Computed values

r2SCAN meta-GGA gives V9Cr3Ni4 in No. 111 a ρ of 7.10 g/cm³, a formation energy ΔEcp relative to the most competing phases of 37 meV per atom, a cohesive energy of 4.55 eV/atom and a DOS at the Fermi level of 0.86 per eV per atom.